First-principles data

According to PBEsol, ScBi3S6 [P21/m] has a volume of 23.6 Å³ per atom.

At the r2SCAN level, rhombohedral Rh4NiSi2 [R-3m] shows a volume of 13.2 Å³ per atom.

At the PBEsol level, hexagonal Nb4InC2Bi [P-6m2] shows a volume of 15.9 Å³ per atom.

According to PBEsol, Zr2VC [P63/mmc] has a volume of 15.9 Å³ per atom.

According to HSE06, tetragonal Co2NbGe2 [I4/mmm] has a volume of 13.5 Å³ per atom.

According to HSE06, BaCa2Ag3O6 [C2/m] has a volume of 14.7 Å³ per atom.

According to r2SCAN, orthorhombic KNa2P [Pmmn] has a volume of 28.0 Å³ per atom.

According to PET-OMat-S (machine-learned potential), CaCu4Sb2 [P42/mnm] has a volume of 18.4 Å³ per atom.